Calculated properties

3C-SiC [F-43m], Fe on C's site, charge +3, 3 unpaired electrons, Fe relaxed off the site, like an interstitial beside a vacancy, no free-carrier scattering, 1e20 defects/cm³ by PBEsol (partly with r2SCAN force constants) + T-matrix and Boltzmann transport (remark: the same calculation in r2SCAN missed its lab check on dopants that give free carriers; the defect's scattering is probably a little low; leaves out scattering by the defect's spin or reorientation; may not be converged in the phonon mesh; from a small supercell, whose images affect the defect strongly) -> lattice thermal conductivity κ$_{L}$ at room temperature including only the force-constant perturbation of the defect 182 W/m·K
wurtzite InN [P6$_{3}$mc], In-site Si (Si$_\text{In}$), charge +1, no free-carrier scattering, 1e20 defects/cm³, averaged over directions by r2SCAN + T-matrix and Boltzmann transport (remark: this method missed its lab check on dopants that give free carriers; the defect's scattering is probably a little low) -> lattice thermal conductivity κ$_{L}$ at room temperature including only the force-constant perturbation of the defect 70.7 W/m·K
diamond cubic Si, substitutional Rh (Rh$_\text{Si}$), neutral, 1 unpaired electron, 1e20 defects/cm³ by HSE06 (partly with r2SCAN force constants) + T-matrix and Boltzmann transport (remark: the same calculation in r2SCAN missed its lab check; leaves out scattering by the defect's spin or reorientation; rough, as its electronic state depends on the k-points) -> κ$_{L}$ (300 K, defect mass perturbation only) 87.6 W/m·K, lattice thermal conductivity κ$_{L}$ at room temperature including only the force-constant perturbation of the defect 54.3 W/m·K
monoclinic Ga$_{2}$O$_{3}$, Ga-site Ba (Ba$_\text{Ga}$), tetrahedral Ga site, charge -1, no free-carrier scattering, 1e20 defects/cm³, averaged over directions by r2SCAN + T-matrix and Boltzmann transport (remark: this method missed its lab check on dopants that give free carriers; the defect's scattering is probably a little low) -> κ$_{lat}$ at room temperature with boundary scattering (L = 20 nm) 4.57 W/m·K, κ$_{lat}$ at room temperature with boundary scattering (L = 100 nm) 6.35 W/m·K, κ$_{lat}$ at room temperature with boundary scattering (L = 1000 nm) 8.73 W/m·K